MgIrRhAl (F-43m) by PET-OMat-S (machine-learned potential) -> formation energy -0.76 eV per atom